First-principles data

Crystal  Space group  System  Method  Remark  Result
alpha-Al2O3  R-3c  P substituting for O, charge-state-specific ground-state geometry  HSE06  the supercell may bias an open shell's anisotropy; not checked against measurements  thermodynamic transition level ε(0/-1) relative to the valence band maximum at a hydrostatic volumetric strain of -1.5% 4.477 eV; thermodynamic transition level ε(0/-1) relative to the valence band maximum at a hydrostatic volumetric strain of +1.5% 4.337 eV; defect level E(0/-1) − Ev, (001) biaxial strain of -2% 4.498 eV; defect level E(0/-1) − Ev, (001) biaxial strain of +2% 4.124 eV; (0/-1) charge transition level above the VBM at -1% strain under uniaxial stress along [100], most favorable defect orientation 4.407 eV; (0/-1) charge transition level above the VBM at +1% strain under uniaxial stress along [100], most favorable defect orientation 4.361 eV
In-doped rocksalt AlN with 41.7% of the cation sites substituted  -  zero external stress, random alloy modelled by one Al28In20N48 SQS  r²SCAN+rVV10  -  cell volume per cation 20.48 Å^3
hexagonal La2O3  P-3m1  interstitial H, net spin 0 μB at charge +1 and 1 μB at charge 0  HISS  one charge is never the lowest (negative U); such values missed their lab check  Franck–Condon shift dFC in charge state +1, from the geometry of charge state 0 1.09 eV; Huang–Rhys factor on the q = +1 potential energy surface, starting from the q = 0 structure 33; accepting-mode phonon energy ħΩ for charge state +1, along the +1/0 configuration coordinate 28 meV; accepting-mode phonon energy ħΩ for charge state 0, along the +1/0 configuration coordinate 27 meV
the reaction SiBr2Cl* → SiBrCl* + Br* on Si-terminated ZrSi2(021) (axes c < a < b)  -  -  rev-vdW-DF2  -  d(Si–Br) at the transition state for the bond being cleaved 2.85 Å; abs(ν_imag) at the TS, rigid slab 18 cm⁻¹; q_ads(TS), net Bader charge -0.74 e; ZPVE correction to the forward barrier height -0.03 eV
Ir  Fm-3m  freestanding 1.16-nm-thick (100)-oriented thin film, 6-layer slab  PBEsol + non-self-consistent spin-orbit coupling on rescaled r²SCAN geometries  -  electronic density of states at the Fermi energy, N(EF) 0.978 states/(eV atom)
a Ge dangling bond (backed by two Si and one Ge) near the interface of SiO2 on relaxed Si0.75Ge0.25(001)  -  1.4 Å into the Si0.75Ge0.25 from interface 1, total charge 0, reaction: Ge• + H2 → Ge-H + H  HISS  one path at one site in one model; the released atom ends up bonded, not free; an end point may not be fully relaxed; the reactants have a lower arrangement; the same calculation in HSE06 missed its lab check  initial-state energy relative to the isolated neutral dangling bond and gas-phase H2 0.25 eV
amorphous InGaZnO4 (cooled at 3 K/ps)  -  Zn atom (neighbours O at 1.80, 1.85 and 1.99 Å; nearest metal Zn at 2.85 Å; 2.4 Å from the defect) at an O vacancy (charge +2; the missing O was bonded to 2 In, 1 Ga and 1 Zn; nearest metals In at 2.3 Å, Zn at 2.4 Å, In at 2.4 Å, Ga at 2.7 Å and Zn at 3.2 Å)  HSE06 on r²SCAN geometries  such values missed their lab check; a learned potential made the glass; the sign means little, as η is near 1  nuclear quadrupole coupling constant C_Q of ⁶⁷Zn 52.9 MHz; asymmetry ηQ of the quadrupole coupling tensor 0.94
pristine (100) surface of TiN  -  acetone adsorbed, slab cell with a surface area of 1.16 nm²  transition-state theory on r²SCAN+rVV10  not checked against measurements  Ea(molecular desorption, 250 °C) in the Arrhenius rate law 1.27 eV; log10 of the attempt frequency for molecular desorption in s⁻¹ at 250 °C 18.9; log10 k_des (k_des in s⁻¹) for desorption of the intact molecule at 150 °C 3.7; log10 k_des (k_des in s⁻¹) for desorption of the intact molecule at 250 °C 6.6; log10 k_des (k_des in s⁻¹) for desorption of the intact molecule at 350 °C 8.6; log10 k_des (k_des in s⁻¹) for desorption of the intact molecule at 450 °C 10.0